{"formula": "Ir3Ni2La5", "sg": "Immm, orthorhombic", "xc": "r²SCAN+rVV10", "formation energy from the elements [eV/atom]": -0.55}
{"formula": "Ce3LiN3Te2", "sg": "R3m, rhombohedral", "xc": "r²SCAN+rVV10", "formation energy from the elements [eV/atom]": -1.61}